Task: estimate the DFT (r2SCAN) result for platinum interstitial at the 90° Shockley partial in Si (space group #227) (Burgers vector 1/6⟨112⟩, line along ⟨110⟩, glide plane (111), core structure: glide set, with the double-period reconstruction, one defect per 15.4 Å of line) (remark: this method missed its lab check).
Answer: E_b to the dislocation (E_b > 0 attractive), E_F − E_VBM = 0.07 eV 1.23 eV and E_b to the dislocation (E_b > 0 attractive), E_F − E_VBM = 0.59 eV 1.23 eV